Calculations on ordered RuGe$_{0.5}$Si$_{0.5}$ [P2$_1$] with PET-OMat-S (machine-learned potential) yield a formation enthalpy of -0.4 eV atom⁻¹.
With vdW-DF, we obtain for ordered TaW$_{0.5}$Mo$_{0.5}$ [C2/m] (remark: doubtful: it includes the strain energy of another functional's geometry) a formation enthalpy of 0.0 eV atom⁻¹.